First-principles data

W₃SnO₈ (space group No. 71) by r2SCAN (remark: doubtful: the cell and its end members may not have kept one structure) => energy of mixing from SnO2 and WO2 in the P42/mnm structure 102.4 meV/atom
In₂CuAu₃, slab model of the (110) surface, thickness ≈ 8 Å, Ga substituted for the outermost In by PBEsol => work function 4.76 eV
Ge₃Si₅ (space group No. 35), neutral silicon-on-germanium antisite defect (next to 1 Ge and 3 Si), calculated in a cell of 32 atoms by PBE0@PBE => calculated widest gap near the Fermi level 1.533 eV, calculated gap between filled and empty levels 1.533 eV
Cu₅Pd (space group No. 12), (100) surface plane, 6.3-Å-thick slab by PBE => density of states within about 0.2 eV of the Fermi level 0.412 states/eV per atom